Simulation summary

Calculations on SrMoO$_{4}$(001) on BaTe(100) with r2SCAN+rVV10 with HSE06 band edges yield a valence offset (film less substrate) of -3.89 eV and a conduction offset (film less substrate) of -0.748 eV.
Calculations on a film of CaF$_{2}$(110) on CsBr(110) with r2SCAN+rVV10 yield a work of separation of 0.316 J/m², a shortest distance across of 2.99 Å and an interface dipole of 0.160 eV.
With r2SCAN+rVV10, we obtain for a film of La$_{4}$Ti$_{3}$O$_{12}$(10$\bar{1}$4) on Ge(100) a work of separation of 1.21 J/m², a shortest distance across of 1.85 Å and an interface dipole of -1.10 eV.
With r2SCAN+rVV10 with HSE06 band edges, we obtain for Cu(100) deposited on CaNb$_{2}$O$_{6}$(010) (remark: this method failed a lab check: a barrier's change between two metals on one substrate) an electron barrier of 1.17 eV and a hole barrier of 4.12 eV.
With r2SCAN+rVV10, we obtain for a film of PdCoO$_{2}$(01$\bar{1}$2) on TmOI(001) (remark: this method failed a lab check: work of separation) a work of separation of 0.394 J/m².
Calculations on AuSn(10$\bar{1}$1) deposited on CuNbO$_{3}$(110) with r2SCAN+rVV10 with HSE06 band edges (remark: this method failed a lab check: a barrier's change between two metals on one substrate) yield an electron barrier of 0.286 eV and a hole barrier of 1.96 eV.
With r2SCAN+rVV10, we obtain for a film of Li(110) on V$_{8}$N(210), coincidence cell 4 a work of separation of 1.97 J/m², a shortest distance across of 2.70 Å and a contact potential of -0.961 eV.
With r2SCAN+rVV10 with HSE06 band edges, we obtain for MoP(10$\bar{1}$1) deposited on rhombohedral Al$_{2}$O$_{3}$(0001) (remark: this method failed a lab check: a barrier's change between two metals on one substrate) an electron barrier of 4.67 eV and a hole barrier of 3.53 eV.
With r2SCAN+rVV10, we obtain for P21/c LaTaO4(001) on P42/mnm ZnF2(100), fit 2 a work of separation of 1.47 J/m², a shortest distance across of 1.95 Å and an interface dipole of -2.54 eV.
Calculations on Na$_{2}$Te(111) on rhombohedral LaAlO$_{3}$(0001) with r2SCAN+rVV10 with HSE06 band edges yield a valence offset (film less substrate) of 2.69 eV and a conduction offset (film less substrate) of 0.161 eV.
Calculations on Pm-3m RuAl(110) on R-3c Al2O3(01-12) with r2SCAN+rVV10 with HSE06 band edges (remark: this method failed a lab check: a barrier's change between two metals on one substrate) yield an electron barrier of 3.93 eV and a hole barrier of 4.27 eV.
With r2SCAN+rVV10, we obtain for the Ru(0001)/Na$_{2}$O(110) interface a spacing of 2.28 Å.
Calculations on ThOTe(001) on InP(100) with r2SCAN+rVV10 with HSE06 band edges yield a valence offset (film less substrate) of -0.353 eV and a conduction offset (film less substrate) of -1.19 eV.
Calculations on scandium oxide (Sc$_{5}$O$_{2}$) in C2/m, monoclinic with r2SCAN yield a shear modulus of 39 GPa and a Young's modulus of 102 GPa.
With r2SCAN+rVV10, we obtain for P212121 As2O5(110) on R-3c Al2O3(0001), fit 2 a work of separation of 1.60 J/m², a shortest distance across of 1.76 Å and an interface dipole of 1.68 eV.
With r2SCAN+rVV10 with HSE06 band edges, we obtain for I41/a ZrGeO4(001) on P41212 SiO2(001) a valence offset (film less substrate) of 0.148 eV and a conduction offset (film less substrate) of -1.59 eV.
With r2SCAN+rVV10 with HSE06 band edges, we obtain for Zn$_{2}$SnO$_{4}$(100) [spinel (110)] on SrAl$_{4}$O$_{7}$(001) a valence offset (film less substrate) of 0.313 eV and a conduction offset (film less substrate) of -2.46 eV.
With r2SCAN+rVV10, we obtain for the InSe monolayer/Pd(111) interface a unrelaxed work of separation of 1.21 J/m², a spacing of 2.25 Å, a work function of the contact of 5.33 eV and a change of vacuum level on adding the sheet of -0.557 eV.
Calculations on the Sr(111)/Ti$_{2}$N(101) interface with r2SCAN+rVV10 yield a work of separation of 1.59 J/m², a work of adhesion (at most twice the metal's surface energy) of 0.859 J/m², a contact angle of 0 degrees and a spacing of 2.28 Å.
Calculations on P6/mmm YCu5(0001) on P-3m1 BaMg2Bi2(0001) with r2SCAN+rVV10 (remark: this method failed a lab check: work of separation) yield a work of separation of 2.02 J/m².
Calculations on the Na(110)/Mo$_{2}$C(101) interface with r2SCAN+rVV10 yield a work of separation of 1.43 J/m², a work of adhesion (at most twice the metal's surface energy) of 0.526 J/m², a contact angle of 0 degrees and a spacing of 1.90 Å.
Calculations on a film of NbAs$_{2}$(001) on SnS(100) with r2SCAN+rVV10 yield a shortest distance across of 2.51 Å and an interface dipole of 0.572 eV.
With r2SCAN+rVV10, we obtain for a film of YRh$_{2}$(110) on InTaO$_{4}$(110) (remark: this method failed a lab check: work of separation) a work of separation of 2.94 J/m².
Calculations on SrY$_{2}$O$_{4}$(001) on TlBr(110) with r2SCAN+rVV10 with HSE06 band edges yield a valence offset (film less substrate) of -1.32 eV and a conduction offset (film less substrate) of 2.13 eV.